DFT results

| compound | space group | system | functional | work function [eV] |
|---|---|---|---|---|
| Cu3AsS4 | I-42m | (102) surface | r2SCAN | 5.5 |
| hexagonal RbIn₂As₂ (11-23) | P6₃/mmc | - | r2SCAN+rVV10 | 3.7 |
| tetragonal Fe₆AlGe (1 1 3) | P4/mmm | - | r2SCAN | 4.5 |
| orthorhombic BaIn (0 1 0) | Cmcm | - | r2SCAN+rVV10 | 2.3 |
| tetragonal Pd₂Ge (0 0 1) | I4/mmm | - | r2SCAN | 4.8 |
| ZrTiCo | Pnma | (201) surface, no spin | r2SCAN | 3.3 |
| hexagonal Y₁₀Ga₃Bi₃ (10-12) | P-62m | - | r2SCAN | 3.5 |
| Sc4HfN5 | I4/mmm | (001) surface | r2SCAN | 2.5 |